Calculated properties

a-InGaZnO4 (low density, 4.75 g/cc), O atom (bonded to 1 In and 2 Ga; 2.65 Å from the defect) at an O vacancy holding one H (charge +1; as H on metal; the missing O was bonded to 2 Ga and 1 Zn; nearest metals Ga at 1.7 Å, Ga at 1.9 Å, Zn at 2.3 Å, Ga at 3.6 Å and In at 3.8 Å) by LAK on r2SCAN geometries (remark: such values missed their lab check; a learned potential made the glass) → ¹⁷O quadrupolar coupling constant C_Q 4.47 MHz